1. free-standing cubic (P4̄3m) HfO₂(111) slab with 3 cation layers, pristine surface, fixed symmetry: PBEsol on r²SCAN+rVV10 geometries (remark: not checked against measurements) energy of the crystal that it was cut from relative to the bulk monoclinic (P21/c) phase 155.8 meV per cation
2. wurtzite aluminum nitride, C_N–Hᵢ complex, charge +1, spin 1/2, about Cs symmetry, nucleus: C with 1 H at 1.10 Å and 4 Al at 2.00 to 2.22 Å, part of the defect and with the most spin: DD-PBE0 on HSE06 geometries isotropic ¹³C hyperfine coupling a 38.4 MHz, axial ¹³C hyperfine coupling b (A∥ = a + 2b) 55.2 MHz, net spin on the atom (in its Voronoi cell) 0.556 electrons
3. cyclo-CH(O)CHCHCHCH_ads at the Mo(321) surface: r²SCAN+rVV10//rev-vdW-DF2 (remark: the same calculation in rev-vdW-DF2 missed its lab check) formation energy (against H2O(g), CH4(g) and H2(g)) 3.61 eV
4. monoclinic ordered Hf₀.₅Zr₀.₅O₂ [Pc], point defect Ta_Hf, ordered alloy, lowest-energy configuration for each charge state: HSE (remark: not checked against measurements) relaxation volume (charge 0) -1.7 Å³
5. tetragonal rutile tin dioxide, point defect Ru_Sn, minimum-energy configuration at every charge state: DD-r²SCAN (remark: not checked against measurements) relaxation volume (charge +1, Fermi level at the valence band top) -5.1 Å³, relaxation volume (charge +1, Fermi level at the conduction band bottom) 3.5 Å³
6. near-interface N_O after H addition in a stack of amorphous Al₂O₃ on (001)-oriented bixbyite In₂O₃, 0.1 Å inside the bixbyite In₂O₃ layer, measured from interface 1: HSE (remark: one site in one model; shallow levels aren't counted; the passivant doesn't stay bonded at the defect; includes a wider rearrangement of the stack) stable charge with the Fermi level at the VBM of bixbyite In2O3 4 e, stable charge with the Fermi level at the CBM of bixbyite In2O3 0.00 e
7. amorphous In-Ga-Zn oxide (In:Ga:Zn = 1:2:1), Ga atom (bonded to 4 O; 3.89 Å from the defect) at an O vacancy (charge 0; the missing O was bonded to 2 Ga and 1 Zn; nearest metals Zn at 1.6 Å, Ga at 1.6 Å, Ga at 1.6 Å, Ga at 3.1 Å and Ga at 3.3 Å): r²SCAN (remark: not checked against measurements; a learned potential made the glass; with the core hole its sign may differ) initial-state Ga 1s binding-energy shift (relative to its element's mean in the defect-free film) -0.16 eV, initial-state Ga 1s binding-energy shift (relative to the same atom without the defect) -0.10 eV
8. a (001) superlattice of rutile TiO2 and GeO2, 3 and 3 cation planes in turn, stress-free: GGA-PBEsol (remark: not checked against measurements) energy relative to 0.5 rutile TiO2 + 0.5 rutile GeO2 91.6 meV per formula unit